Simulation summary

crystal, case, functional, remark, thermochemical onset at 0 K [eV]
the gas-phase dissociative ionization e⁻ + HfH3(SH) → HfH3 + SH⁺ + 2 e⁻, -, CCSD(T)//ωB97X-D3(BJ), not checked against measurements, 14.68
gas-phase dissociative electron attachment e⁻ + B(NMe3) → B⁻ + NMe3, -, r2SCAN-D4//ωB97X-D3(BJ), not checked against measurements, 0.53
the gas-phase dissociative electron attachment e⁻ + Te(OH)(OMe) → Te(OMe) + OH⁻, -, PBE0-D3(BJ)//ωB97X-D3(BJ), not checked against measurements, 1.19
gas-phase electron-impact dissociative ionization e + MoSCl2 → MoSCl⁺ + Cl + 2e, -, B2GP-PLYP-D3(BJ)//ωB97X-D3(BJ), not checked against measurements; spin-contaminated, 12.43
dissociative electron capture by gaseous HCN to give CN⁻ and atomic hydrogen, parent molecule: hydrogen cyanide, ωB97M-V//ωB97X-D3(BJ), not checked against measurements, 1.46
NCO⁺ + Mg(NCO) + 2e⁻ fragmentation channel of gas-phase Mg(NCO)2 under electron impact, -, CCSD(T)//ωB97X-D3(BJ), not checked against measurements, 16.50
O⁻ production by DEA to gas-phase IrO4 with IrO3 as the neutral fragment, -, B2GP-PLYP-D3(BJ)//ωB97X-D3(BJ), not checked against measurements; the double hybrid and the other functionals disagree; spin-contaminated, 2.40
gas-phase dissociative electron attachment e⁻ + Si(OH)2(OMe)2 → Si(OH)2(OMe) + OCH3⁻, -, r2SCAN-D4//ωB97X-D3(BJ), not checked against measurements, 3.56
electron-induced dipolar dissociation of gaseous WOCl4(OH2) into Cl⁻ and WOCl3(OH2)⁺, -, ωB97M-V//ωB97X-D3(BJ), not checked against measurements, 6.98
O⁻ production by DEA to gas-phase VO(OH)3 with V(OH)3 as the neutral fragment, -, ωB97M-V//ωB97X-D3(BJ), "not checked against measurements; unsure, as CCSD(T) disagrees", 4.21
gas-phase dissociative electron attachment e⁻ + GaMe2(CH2tBu) → GaMe2⁻ + CH2tBu, -, r2SCAN-D4//ωB97X-D3(BJ), not checked against measurements, 1.96
gas-phase dissociative ionization e⁻ + ZrCl3(NEt2) → ZrCl2(NEt2)⁺ (rearranged) + Cl + 2 e⁻, -, PBE0-D3(BJ)//ωB97X-D3(BJ), not checked against measurements, 11.43
gas-phase dissociative ionization e⁻ + In(vinyl)3 → In(vinyl)2 + C2H3⁺ + 2 e⁻, -, r2SCAN-D4//ωB97X-D3(BJ), not checked against measurements, 11.53
CH2FCCH2⁺ + H + 2e⁻ channel in electron ionization of gas-phase CH2FCH=CH2, parent molecule: 3-fluoropropene, PBE0-D3(BJ)//ωB97X-D3(BJ), -, 12.55
gas-phase dissociative ionization e⁻ + Ru(CO)3(NCMe) → Ru(CO)3 + MeCN⁺ + 2 e⁻, NCMe: acetonitrile, PBE0-D3(BJ)//ωB97X-D3(BJ), not checked against measurements, 13.25
gas-phase dissociative ionization e⁻ + AlH2(NEtMe) → AlH2⁺ + NEtMe + 2 e⁻, -, r2SCAN-D4//ωB97X-D3(BJ), not checked against measurements, 11.01
gas-phase dissociative electron attachment e⁻ + Rh(NMe2)3 → Rh(NMe2)2⁻ + NMe2, -, ωB97M-V//ωB97X-D3(BJ), not checked against measurements; a ground state's spin is unsure; spin-contaminated, 1.21
electron-induced dipolar dissociation of gaseous OsOCl3 into O⁻ and OsCl3⁺, -, ωB97M-V//ωB97X-D3(BJ), not checked against measurements, 12.37
gas-phase dissociative ionization e⁻ + SiH2(NMe2) → SiH2⁺ + NMe2 + 2 e⁻, -, PBE0-D3(BJ)//ωB97X-D3(BJ), not checked against measurements, 12.00
Se(NCO)⁻ + NCO channel of dissociative attachment to Se(NCO)2 in the gas phase, -, PBE0-D3(BJ)//ωB97X-D3(BJ), not checked against measurements, -0.03
CO⁺ + GeCl2 + 2e⁻ fragmentation channel of gas-phase GeCl2(CO) under electron impact, -, ωB97M-V//ωB97X-D3(BJ), not checked against measurements, 14.33
electron-induced dipolar dissociation of gaseous CoOBr2 into O⁻ and CoBr2⁺, -, r2SCAN-D4//ωB97X-D3(BJ), not checked against measurements; a ground state's spin is unsure, 11.01
gas-phase EI fragmentation pathway AuCl(N2) + e⁻ → Au(N2) + Cl⁺ + 2e⁻, -, B2GP-PLYP-D3(BJ)//ωB97X-D3(BJ), "not checked against measurements; a ligand is only loosely held, with no true bond", 16.97
the gas-phase dissociative ionization e⁻ + P2H4 → PH2PH + H⁺ + 2 e⁻, parent molecule: diphosphane, PBE0-D3(BJ)//ωB97X-D3(BJ), not checked against measurements, 16.82
gas-phase dissociative electron attachment e⁻ + CH2C≡CH → C2H⁻ + CH2, parent molecule: propargyl radical, B2GP-PLYP-D3(BJ)//ωB97X-D3(BJ), not checked against measurements, 3.30
gas-phase EI fragmentation pathway PtO3 + e⁻ → PtO2 + O⁺ + 2e⁻, -, CCSD(T)//ωB97X-D3(BJ), not checked against measurements; some of this molecule's thresholds have a large triples correction, 15.53
gas-phase dissociative ionization e⁻ + Co(acac) → Co + acac⁺ (rearranged) + 2 e⁻, acac: acetylacetonato, CCSD(T)//ωB97X-D3(BJ), not checked against measurements, 12.46
the gas-phase dissociative ionization e⁻ + HfF4(py) → HfF4⁺ + pyridine + 2 e⁻, py: pyridine, PBE0-D3(BJ)//ωB97X-D3(BJ), not checked against measurements, 14.94
gas-phase dissociative ionization e⁻ + ZnMe(vinyl) → ZnMe⁺ + C2H3 + 2 e⁻, -, r2SCAN-D4//ωB97X-D3(BJ), not checked against measurements, 10.69
gas-phase ion-pair formation e⁻ + Si(iPr)Cl3 → SiCl3⁻ + iPr⁺ + e⁻, -, ωB97M-V//ωB97X-D3(BJ), not checked against measurements, 8.01
the gas-phase dissociative ionization e⁻ + SnMe3(OCH2CF3) → SnMe2(OCH2CF3)⁺ + CH3 + 2 e⁻, -, ωB97M-V//ωB97X-D3(BJ), not checked against measurements, 9.49
gas-phase dissociative electron attachment e⁻ + Si(nPr)Cl2 → Si(nPr)Cl⁻ + Cl, -, ωB97M-V//ωB97X-D3(BJ), not checked against measurements, 2.47